DFT results

| compound | space group | case | functional | remark | result | experiment |
|---|---|---|---|---|---|---|
| rock salt ytterbium(II) sulfide | - | (001) surface plane, slab thickness = 17.0 Å | r2SCAN | 4f levels left out | ionisation energy 5.08 eV | - |
| monoclinic NiPS<sub>3</sub> (nickel thiophosphate) | C2/m, #12 | neutral phosphorus-on-nickel antisite defect, supercell size: 30 atoms, reference: pure elements | PBE | doubtful: it includes the strain energy of another functional's geometry | energy of formation 1.86 eV | - |
| trigonal ZrTi<sub>2</sub>N<sub>3</sub> | P-3m1, #164 | neutral interstitial boron atom, supercell size: 24 atoms, reference: pure elements | SevenNet-0 (machine-learned potential) | - | energy of formation 2.94 eV | - |
| monoclinic HfZrNb<sub>2</sub>O<sub>8</sub> | Pm, #6 | neutral oxygen vacancy (next to 2 Nb and 1 Zr), supercell size: 24 atoms, reference: pure elements | SevenNet-0 (machine-learned potential) | - | energy of formation 4.26 eV | - |
| VNb2TaO8 | Cmm2 | - | PBEsol | - | DOS near E<sub>F</sub> (about ±0.4 eV) 0.475 states/eV per atom; spin polarization P close to the Fermi level 27.39 %; maximum spin magnetic moment on a single atom 1.553 Bohr magnetons | - |
| trigonal NbWS<sub>3</sub>Te | P3m1, #156 | neutral tungsten vacancy, (0001) biaxial strain ε = +0.8% (indexed on the ordered crystal's axes), 24 atoms per cell | rev-vdW-DF2 | - | DOS near E<sub>F</sub> (about ±0.4 eV) 0.587 states/eV per atom | - |
| WMoSeSTe<sub>2</sub> | - | sheet | HSE06@PBE | - | calculated bandgap 1.73 eV | - |
| SiAs (silicon monoarsenide) | - | sheet | WC | - | ionisation energy 5.28 eV | - |
| monoclinic MgBe<sub>5</sub>B<sub>4</sub>O<sub>12</sub> | P2/m, #10 | - | MACE-MPA-0 (machine-learned potential) | - | highest zone-center phonon frequency of the computed cell 1301 cm^-1 | - |
| calcite-type gallium orthoborate | - | neutral oxygen vacancy, supercell size: 40 atoms, reference: pure elements | PBEsol | - | energy of formation 6.00 eV | - |
| CrCo2 | I4/mmm | (110) surface, 10.4 Å film | PET-OMat-S (machine-learned potential) | - | surface energy γ 2.77 J/m^2 | - |
| monoclinic SiGe | P2/m, #10 | - | PBE | - | calculated widest band gap in the vicinity of the Fermi level 0.520 eV; calculated electronic gap between occupied and empty levels 0.520 eV | Si0.5Ge0.5 (alloy, amorphous): optical gap = 1.43 eV (film, hydrogenated a-Si,Ge:H, about 50 at.% Ge, magnetron sputtered, Tauc plot) |